First-principles data

When MoSi2 (space group I4/mmm, tetragonal) (stoichiometric crystal) is calculated with RPBE + transition-state theory with r2SCAN vibrations (remark: the same calculation in r2SCAN missed its lab check on diffusion in compounds; may not be converged with the cell's size; a lower path may exist), the Arrhenius activation energy at 300 °C of the net-transport (not tracer) diffusivity of Mo (in the basal plane) is 6.32 eV, the log10 of the net-transport (not tracer) diffusivity of Mo in cm²/s at 100 °C (in the basal plane) is -84.2, the log10 of the net-transport (not tracer) diffusivity of Mo in cm²/s at 300 °C (in the basal plane) is -54.4 and the log10 of the net-transport (not tracer) diffusivity of Mo in cm²/s at 400 °C (in the basal plane) is -46.2.